DFT results

ωB97M-V/SMD//B3LYP-D4 with no outer waters predicts that [Rh(C2H8N2)(H2O)4]3+ (solvent: water) (octahedral, singlet, ligand bound by 2 amine N; ligand, in any protonation state: ethylenediamine) has a lowest Wiberg bond order from Rh to the ligand's amine N of 0.53, a highest Wiberg bond order from Rh to the ligand's amine N of 0.54, a lowest Wiberg bond order from Rh to water of 0.27 and a highest Wiberg bond order from Rh to water of 0.35.